Simulation summary

HSE06 on r²SCAN geometries run on a-InGaZnO4, O atom (bonded to 3 In and 1 Zn; 2.57 Å from the defect) at interstitial H (charge -1; as H on metal; nearest metals Ga at 1.6 Å, Zn at 1.8 Å, Ga at 2.9 Å, In at 3.0 Å and Ga at 3.2 Å) (remark: such values missed their lab check; a learned potential made the glass; usually not the lowest form at this charge) finished: ¹⁷O C_Q = -2.25 MHz
r2SCAN meta-GGA run on non-crystalline In–Ga–Zn oxide with [In]:[Ga]:[Zn] = 1:1:2, O atom (bonded to 1 In and 2 Ga at 1.80 to 2.09 Å), non-defective cell, melt-quench realization 2 (remark: such values missed their lab check; a learned potential made the glass) finished: ¹⁷O C_Q = 3.85 MHz, ηQ = 0.44
LAK on r²SCAN geometries run on non-crystalline In–Ga–Zn oxide with [In]:[Ga]:[Zn] = 4:1:1, O atom (bonded to 4 In; 3.76 Å from the defect) at interstitial H (charge -1; as a hydroxyl; nearest metals In at 2.6 Å, In at 2.6 Å, Zn at 2.7 Å, In at 2.8 Å and In at 2.8 Å) (remark: such values missed their lab check; a learned potential made the glass; metals trap two of the electrons, and in HSE06 such forms are almost never as stable as charge +1; the sign means little, as η is near 1) finished: ¹⁷O C_Q = 1.23 MHz
LAK on r²SCAN geometries run on amorphous ternary oxide containing indium and gallium in a mole ratio of 1 to 5, O atom (bonded to 1 In and 2 Ga; 2.66 Å from the defect) at interstitial H (charge -1; as H on metal; nearest metals Ga at 1.5 Å, Ga at 2.5 Å, In at 2.5 Å, Ga at 3.0 Å and Ga at 3.2 Å) (remark: such values missed their lab check; a learned potential made the glass; usually not the lowest form at this charge; includes a lasting rearrangement of the glass) finished: ¹⁷O C_Q = 4.86 MHz
HSE06 on r²SCAN geometries run on non-crystalline In–Ga–Zn oxide with [In]:[Ga]:[Zn] = 4:2:3, O atom (bonded to 1 In, 1 Ga and 2 Zn; 3.24 Å from the defect) at an O vacancy (charge 0; the missing O was bonded to 1 In, 1 Ga and 1 Zn; nearest metals In at 1.4 Å, Zn at 1.9 Å, Zn at 2.7 Å, Ga at 3.1 Å and In at 3.4 Å) (remark: such values missed their lab check; a learned potential made the glass) finished: ¹⁷O C_Q = 1.23 MHz
HSE06 on r²SCAN geometries run on amorphous ternary oxide containing indium and gallium in a mole ratio of 3 to 1, O atom (bonded to 4 In; 2.99 Å from the defect) at an O vacancy holding two H (charge +2; as one H on metal and a hydroxyl; the missing O was bonded to 2 In and 2 Ga; nearest metals Ga at 2.0 Å, In at 2.2 Å, Ga at 2.2 Å, In at 2.7 Å and Ga at 3.4 Å) (remark: such values missed their lab check; a learned potential made the glass; the sign means little, as η is near 1) finished: ¹⁷O C_Q = 1.49 MHz
HSE06 on r²SCAN geometries run on a-In2O3, O atom (bonded to 3 In; to 4 In without the defect; 3.98 Å from the defect) at an O vacancy (charge +2; the missing O was bonded to 3 In; nearest metals In at 2.1 Å, In at 2.5 Å, In at 3.3 Å, In at 3.4 Å and In at 3.5 Å) (remark: such values missed their lab check; a learned potential made the glass; includes a lasting rearrangement of the glass; the sign means little, as η is near 1) finished: ¹⁷O C_Q = 2.91 MHz
r²SCAN with semicore states run on amorphous ternary oxide containing indium and zinc in a mole ratio of 1 to 2, O atom (bonded to 2 In and 2 Zn at 1.97 to 2.20 Å) (the higher in coupling of 2 such), non-defective cell, melt-quench realization 1 (remark: such values missed their lab check; a learned potential made the glass) finished: ¹⁷O C_Q = 2.01 MHz
LAK on r²SCAN geometries run on amorphous ternary oxide containing indium and zinc in a mole ratio of 1 to 1, O atom (bonded to 1 In and 3 Zn; 2.62 Å from the defect) at an O vacancy holding two H (charge +2; as one H on metal and a hydroxyl; the missing O was bonded to 3 In and 1 Zn; nearest metals Zn at 1.9 Å, In at 2.2 Å, In at 2.2 Å, In at 2.7 Å and Zn at 3.3 Å) (remark: such values missed their lab check; a learned potential made the glass; the structure isn't a minimum in HSE06) finished: ¹⁷O C_Q = -2.18 MHz
LAK on r²SCAN geometries run on non-crystalline In–Ga–Zn oxide with [In]:[Ga]:[Zn] = 3:1:2, O atom (bonded to 4 In; 2.67 Å from the defect) at an O vacancy (charge +2; the missing O was bonded to 2 In and 2 Zn; nearest metals Zn at 1.9 Å, In at 2.2 Å, In at 2.3 Å, Zn at 2.5 Å and In at 3.6 Å) (remark: such values missed their lab check; a learned potential made the glass) finished: ¹⁷O C_Q = -2.19 MHz
r2SCAN meta-GGA run on non-crystalline In–Ga–Zn oxide with [In]:[Ga]:[Zn] = 2:1:2, O atom (bonded to 4 Zn; 3.07 Å from the defect) at interstitial H (charge -1; as H on metal; nearest metals Zn at 1.6 Å, In at 2.0 Å, Zn at 2.8 Å, Zn at 3.5 Å and Zn at 3.6 Å) (remark: such values missed their lab check; a learned potential made the glass; usually not the lowest form at this charge) finished: ¹⁷O C_Q = -1.95 MHz, ηQ = 0.81
r2SCAN meta-GGA run on amorphous ternary oxide containing gallium and zinc in a mole ratio of 5 to 1, O atom (bonded to 2 Ga and 2 Zn at 1.86 to 2.14 Å), non-defective cell, melt-quench realization 1 (remark: such values missed their lab check; a learned potential made the glass) finished: ¹⁷O C_Q = -2.10 MHz, ηQ = 0.74
LAK on r²SCAN geometries run on amorphous In-Ga oxide (In:Ga = 2:1), O atom (bonded to 2 In and 1 Ga; 2.91 Å from the defect) at an O vacancy holding two H (charge +2; as one H on metal and a hydroxyl; the missing O was bonded to 3 In and 1 Ga; nearest metals In at 2.1 Å, Ga at 2.1 Å, In at 2.4 Å, In at 2.6 Å and In at 3.3 Å) (remark: such values missed their lab check; a learned potential made the glass) finished: ¹⁷O C_Q = 5.03 MHz
r2SCAN meta-GGA run on non-crystalline In–Ga–Zn oxide with [In]:[Ga]:[Zn] = 5:1:6, O atom (bonded to 1 In, 1 Ga and 2 Zn; 3.57 Å from the defect) at an O vacancy (charge 0; the missing O was bonded to 2 In and 2 Zn; nearest metals Zn at 1.7 Å, In at 1.8 Å, In at 2.0 Å, Zn at 2.4 Å and Zn at 3.1 Å) (remark: such values missed their lab check; a learned potential made the glass) finished: ¹⁷O C_Q = -2.19 MHz, ηQ = 0.44
LAK on r²SCAN geometries run on non-crystalline In–Ga–Zn oxide with [In]:[Ga]:[Zn] = 5:1:3, O atom (bonded to 2 In and 1 Ga; 2.54 Å from the defect) at an O vacancy (charge +2; the missing O was bonded to 3 In; nearest metals In at 2.1 Å, In at 2.4 Å, In at 2.5 Å, Ga at 3.1 Å and Zn at 3.5 Å) (remark: such values missed their lab check; a learned potential made the glass) finished: ¹⁷O C_Q = 3.19 MHz
HSE06 on r²SCAN geometries run on amorphous ternary oxide containing indium and zinc in a mole ratio of 1 to 5, O atom (bonded to 2 In and 1 Zn; 3.31 Å from the defect) at an O vacancy holding one H (charge +1; as H on metal; the missing O was bonded to 3 In; nearest metals In at 2.1 Å, In at 2.2 Å, In at 2.9 Å, In at 3.5 Å and Zn at 3.6 Å) (remark: such values missed their lab check; a learned potential made the glass) finished: ¹⁷O C_Q = 5.54 MHz